First-principles data

isolated neutral Si–Cr atom pair, lowest electronic state found, relative to the separate atoms
functional: scalar-relativistic PBE0
remark: not checked against measurements
V(r = 0.15 Å): 11457.5 eV
V(r = 0.2 Å): 6551.6 eV
V(r = 0.25 Å): 4170.6 eV
V(r = 0.3 Å): 2804.7 eV
V(r = 0.35 Å): 1899.8 eV
V(r = 0.4 Å): 1326.4 eV

isolated neutral Mn–Co atom pair, lowest electronic state found, relative to the separate atoms
functional: scalar-relativistic Hartree-Fock
remark: not checked against measurements
V(r = 1.2 Å): 32.48 eV
V(r = 1.3 Å): 24.05 eV
V(r = 1.4 Å): 17.46 eV
V(r = 1.5 Å): 12.70 eV
V(r = 1.6 Å): 9.485 eV
V(r = 1.8 Å): 5.710 eV

isolated neutral Na–Tc atom pair, lowest electronic state found, relative to the separate atoms
functional: scalar-relativistic CCSD(T)
remark: not checked against measurements
V(r = 1.3 Å): 24.81 eV
V(r = 1.4 Å): 16.39 eV
V(r = 1.5 Å): 11.07 eV
V(r = 1.6 Å): 7.726 eV
V(r = 1.8 Å): 3.669 eV

isolated neutral I–Os atom pair, lowest electronic state found, relative to the separate atoms
functional: scalar-relativistic LDA
remark: not checked against measurements; lacks spin-orbit coupling, which matters here
V(r = 1.2 Å): 130.8 eV
V(r = 1.3 Å): 84.27 eV
V(r = 1.4 Å): 53.29 eV
V(r = 1.5 Å): 33.04 eV
V(r = 1.6 Å): 19.84 eV
V(r = 1.8 Å): 5.250 eV